[PET-OMAD-S+D3(BJ) (machine-learned potential)] ordered Ga0.5Al0.5N (space group P3m1), ε_biax = -1% in the (0001) plane: volume = 10.6 Å³ per atom